Formula & Symmetry & Method & Shear modulus [GPa] & Young's modulus [GPa] \\
\hline
Rh$_3$Ni$_3$YAs$_4$ & P$\bar{6}$m2, hexagonal & DFT (r2SCAN) & 64.8 & 173 \\
W$_2$TaScC$_4$ & P6$_3$mc, hexagonal & DFT (PBEsol) & 215 & 526 \\
CeBa$_2$O$_4$ & Pbam, orthorhombic & DFT (r2SCAN) & 38 & 101 \\
GaB$_4$As$_5$ & I$\bar{4}$m2, tetragonal & r2SCAN+rVV10 & 105 & 245 \\
Zr$_2$Sc$_2$GeSi$_2$Se & Pmmn, orthorhombic & DFT (r2SCAN) & 59 & 149 \\
Sc3Ti13C8 & R-3m & DFT (r2SCAN) & 78 & 196 \\
AlPt$_{14}$Ge & P4/mmm, tetragonal & DFT (r2SCAN) & 60 & 166 \\
Nb$_2$Ca$_3$S$_7$ & Cmc2$_1$, orthorhombic & r2SCAN+rVV10 & 31 & 81 \\